* monoclinic HfO2(-111) ALD starting surface with 2.3 terminal hydroxyls and 2.3 bridging hydroxyls (OH) per nm², reaction O-H* + Ti(OiPr)4 → O-Ti(OiPr)3* + iPrOH (first ligand exchange), surface cell area 1.31 nm²: RPBE//r²SCAN+rVV10 (remark: r2SCAN+rVV10 missed its lab check on barriers) activation energy from the adsorbed state 0.70 eV, ETS − E(separated reactants) 1.11 eV, reverse barrier from the adsorbed products 0.17 eV
* H_i in a-In-Ga-Zn-O (In:Ga:Zn = 2:2:1), structure 7, 168 atoms per cell: DFT-r2SCAN (remark: a learned potential made the glass; not checked against measurements; the RPA puts such levels lower in energy) level depth EC − ε(+1/-1) with each charge at its own most stable site (charge -1 limited to the hydride form) -1.01 eV, +1/-1 transition level depth below the conduction band edge, from the global-minimum site of each charge state -0.66 eV
* MoO2Cl2_ad on the Si termination of tetragonal MoSi2(112) already bearing Cl adatoms at an areal density of 4.8 nm⁻², 1.24 nm² surface supercell: r²SCAN+rVV10//rev-vdW-DF2 (remark: the same calculation in rev-vdW-DF2 missed its lab check on clean surfaces; the surface itself rearranges; the layer rearranges into a higher form than its reference, and a lower one may exist; an adsorbed state may be short-lived) change in adsorbate binding energy from the clean surface (positive = weakened, negative = strengthened) 1.45 eV
* amorphous mixed oxide of indium, gallium and zinc in the atomic proportions 3:1:1, In atom (bonded to 6 O at 2.11 to 2.32 Å), pristine structure from quench run 3: r²SCAN with semicore states (remark: such values missed their lab check, which had only other elements; a learned potential made the glass) ¹¹⁵In quadrupole coupling C_Q (eQV_zz/h) -98 MHz
* H-passivated Si(100)-(2×1), each dimer atom bonded to one H, reaction Si-H* + SiMe3Cl → Si-SiMe3* + HCl (ligand exchange on a hydrogen-ended surface), surface cell area 1.18 nm²: ωB97M-V//r²SCAN+rVV10 with a CCSD(T) cluster correction (remark: not checked against measurements) activation energy from the adsorbed state 2.08 eV, ETS − E(separated reactants) 1.70 eV, reverse barrier from the adsorbed products 1.00 eV, energetic span δE, max(Ej − Ei) with state j after state i, desorption included 2.08 eV
* hydroxyl-terminated α-Al2O3(0001) at a bridging OH coverage of 15.3 nm⁻², Hf atom (in C6H17HfN2O; bonded to O and 2 N, and to 3 O of the surface) of the adsorbed product of the step O-Hf(NEtMe)3* + H2O → O-Hf(NEtMe)2(OH)* + HNEtMe (earlier: Hf(NEtMe)4 binds at O-H and loses NEtMe as HNEtMe), coverage = 0.73/nm2: PBEsol ΔSCF on r²SCAN+rVV10 geometries (remark: its lab check passed, but had no case like this; its calibration, in a metal, may not carry over; the product may have lower forms; less sure for a transition metal in a compound) binding energy Eb of the hafnium 4f7/2 level with respect to the vacuum level of the surface without adsorbates (calibrated to one measured line) 19.20 eV
* monoclinic Ga1 In1 O4 Zn1 (P2/m, monoclinic), Ir replacing Ga (Ir_Ga), Ga and Zn ordered in rows, charge +3, spin 1/2, about Cs symmetry, nucleus: Zn with 4 O at 1.92 to 2.22 Å, 3.46 Å from the atom with the most spin, mean of 2 alike: DD-PBE0 on HSE06 geometries (remark: the isotropic part lacks core polarization) a_iso(⁶⁷Zn) -1.14 MHz, ⁶⁷Zn dipolar hyperfine coupling T (A∥ = a_iso + 2T) 0.10 MHz
* amorphous mixed oxide of indium, gallium and zinc in the atomic proportions 5:1:3, Zn atom (bonded to 5 O; to 4 O without the defect; 2.82 Å from the defect) at interstitial H (charge +1; as a hydroxyl; nearest metals Zn at 2.6 Å, In at 2.8 Å, Zn at 2.8 Å, In at 2.9 Å and Ga at 3.0 Å): HSE06 on r²SCAN geometries (remark: such values missed their lab check; a learned potential made the glass; includes a lasting rearrangement of the glass; the sign means little, as η is near 1) ⁶⁷Zn NQCC (C_Q) -23.0 MHz
* single Bi adatom on one-layer MoS2, not reacted with the substrate: rev-vdW-DF2 (remark: the same calculation in r2SCAN+rVV10 missed its lab check) adatom binding energy Eb, free-atom reference (positive = bound) 0.42 eV
* HfO2 (polar orthorhombic Pca2₁) doped with La on 6.25% of the cation sublattice and charge-balanced by vacancies on 1.56% of O sites, film orientation (111), biaxial strain 0%, alloy model: one Hf30La2O63 SQS, domain state: single, tensor axes: 1 = long axis, 3 = P direction from the fluorite reference: DFT-PBEsol (remark: not checked against measurements) d33,f along the film normal -2.90 pm/V
* AlHMe2 adsorbed on Si0.5Ge0.5(100)-(2×1), with one H on each dimer atom, coverage 0.82 per nm², intact: r²SCAN+rVV10 (remark: one random arrangement of the alloy) closest bonding distance of adsorbate Al to surface H 2.19 Å, maximum change in Al–H bond length upon adsorption 0.020 Å, maximum change in Al–C bond length upon adsorption 0.010 Å
* clean (0001) surface of ruthenium, reaction [C2H5O]* + Ru(chd)(CO)3 → [C2H5O]Ru(chd)(CO)2* + CO (Ru(chd)(CO)3 = tricarbonyl(1,3-cyclohexadiene)ruthenium) at a full inhibitor layer of ethanol (bound by EtOH → C2H5O* + ½ H2; 5.7 per nm²), 1.57 nm² surface unit cell: rev-vdW-DF2//r²SCAN+rVV10 (remark: not checked against measurements; a spectator ligand has slipped on or left its metal) reaction energy from the separated reactants to the adsorbed products -0.22 eV, ΔEr for non-interacting reactants going to non-interacting products 1.29 eV